When CsF₆KMg₂ (Fm3̄m) is calculated with DFT-r2SCAN, the density is 4.05 g/cm³, the energy above competing phases is 46 meV/atom and the cohesive energy is 4.51 eV/atom. We ran r2SCAN+rVV10 on AsO₃Tl (Pbcm) and found that its density is 6.87 g/cm³, its energy above competing phases is 51 meV/atom and its cohesive energy is 4.03 eV/atom. When YTh3Ni8 (Fmmm) is calculated with DFT-r2SCAN, the density is 9.73 g/cm³, the energy above competing phases is 35 meV/atom, the cohesive energy is 5.29 eV/atom and the states at Fermi level is 1.03 per eV per atom. When As₂Ba₂HgRu₂ (P4/mmm) is calculated with r2SCAN+rVV10, the density is 7.82 g/cm³, the cohesive energy is 4.29 eV/atom and the states at Fermi level is 0.606 per eV per atom. We ran DFT-r2SCAN on Cl₄MgRb₂ (I4/mmm) and found that its density is 2.77 g/cm³, its energy above competing phases is -5 meV/atom and its cohesive energy is 3.45 eV/atom. As measured, Cl2Mg (R-3m) has a density of 2.33 g/cm³ (298 K) and a cohesive energy of 1032.4 kJ/mol (298 K). When α-Cl₂Mg (R3̄m) is calculated with DFT-r2SCAN, the density is 2.26 g/cm³ and the cohesive energy is 3.60 eV/atom. We ran DFT-r2SCAN on Ca₂O₇SrTi₂ (I4/mmm) and found that its density is 4.25 g/cm³, its energy above competing phases is 21 meV/atom and its cohesive energy is 6.33 eV/atom. When CeFe₂Si₂ (I4/mmm) (spin-paired calculation) is calculated with DFT-r2SCAN, the density is 6.78 g/cm³, the cohesive energy is 4.99 eV/atom and the states at Fermi level is 0.979 per eV per atom.